| formula | space group | system | functional | remark | classical capture barrier from the configuration-coordinate curves (electron capture at charge -1) [eV] | classical capture barrier from the configuration-coordinate curves (hole capture at charge -2) [eV] |
|---|---|---|---|---|---|---|
| wurtzite GaN | P63mc | Li on Ga's site next to Mg on Ga's site, net spin 2 μB at charge -1 and 1 μB at charge -2 | HISS | the pair isn't bound at some charges; from an extrapolated curve; such barriers missed their lab check, and real ones can be far lower | 0.85 | 0.16 |